Calculated properties

SOGGA run on V3B2 in P4/mbm finished: density of states within about 0.4 eV of the Fermi level = 0.402 states/eV per atom
PBEsol run on CrHfCN in Cm, chromium-site manganese (Mn_Cr), 1 in 8 finished: substitution energy = 0.48 eV
PBEsol run on CoNiCu4 in P3m1, (11-20) surface plane, 5.0 Å film finished: density of states within about 0.2 eV of the Fermi level = 0.776 states/eV per atom, spin polarisation near the Fermi level = -52.31 %, largest spin moment on one atom = 1.886 μB
HSE06 run on Zr3RhGa5 in P-62m finished: density of states within about 0.2 eV of the Fermi level = 0.288 states/eV per atom
vdW-DF-cx run on Fe4PdNi7 in P-1, neutral nickel vacancy (V_Ni) (site 1 of 4), 24-atom cell, from the pure elements (remark: doubtful: it includes the strain energy of another functional's geometry) finished: defect formation energy = 1.93 eV
PET-OMat-S (machine-learned potential) run on MoRuAl in I4mm, (110) surface, 6.2 Å film finished: surface energy = 2.43 J/m²
PBEsol run on La2SbSe in R-3m (remark: without LO-TO splitting) finished: top optical phonon = 162 cm⁻¹
SevenNet-l3i5 (machine-learned potential) run on SmZn2Al2 in I4/mmm, (100) surface plane, 6.2 Å film (remark: not the ground state) finished: surface energy = 1.05 J/m²